Computed values

- CoAuSi2 (Pmn21), (010) surface, 11.0 Å film: PBEsol (remark: doubtful: it includes the strain energy of another functional's geometry) surface energy γ 1.58 J m-2
- LiC (Immm), (0 1 0)-oriented surface, 16.9 Å thick: HSE06@PBE calculated minimum direct energy gap 4.093 eV
- NiCoSi2As2 (R3m), neutral Si vacancy (next to 6 As, 3 Co and 1 Ni), 24-site supercell: r2SCAN+rVV10 DOS within ~0.4 eV of E_F 0.436 states/eV per atom
- In2GaAl3P3As3 (Cm): PBEsol+D3(BJ) (remark: doubtful: it includes the strain energy of another functional's geometry) formation energy from the elements -0.30 eV per atom